We ran DFT-PBEsol on tetragonal Ba2Co3Sb2O2 (space group I4/mmm) and found that its density of states N(E) averaged over approximately EF ± 0.2 eV is 0.720 states/eV per atom and its near-EF spin polarization is -36.03 %.
We ran revTPSS on tetragonal In5N2P2Sb (space group I-4m2) and found that its density of states N(E) averaged over approximately EF ± 0.2 eV is 0.183 states/eV per atom.